Calculated properties

- amorphous InGaZnO4, Ga atom (bonded to 5 O; 3.93 Å from the defect) at an O vacancy (charge +2; the missing O was bonded to 3 In and 1 Ga; nearest metals Ga at 2.2 Å, In at 2.2 Å, In at 2.3 Å, In at 2.6 Å and Ga at 3.4 Å): HSE06 on r2SCAN geometries (remark: such values missed their lab check; a learned potential made the glass) gallium-71 quadrupolar coupling C_Q 8.1 MHz